compound; space group; case; functional; remark; isotropic hf interaction constant a of ⁶⁹Ga [MHz]; ⁶⁹Ga anisotropic hyperfine parameter b (A∥ = a + 2b) [MHz]
wurtzite GaN; P63mc; Be on Ga's site next to Mg on Ga's site, charge -1, spin 1/2, about C1 symmetry, nucleus: Ga with 4 N at 1.94 to 1.96 Å, 1.96 Å from the atom with the most spin; HSE06; the isotropic part lacks core polarization; -102; -1.06